DFT results

Compound, Symmetry, Case, Functional, Remark, Substitution energy E_sub [eV]
ordered Mg0.5Zn0.5O, Ama2, "In_Zn (site 1 of 2), 1 in 8", LDA, doubtful: it includes the strain energy of another functional's geometry, 1.12
ZrSeTe, P-3m1, "N_Se, 1 in 8", PBE+D3(BJ), -, 0.39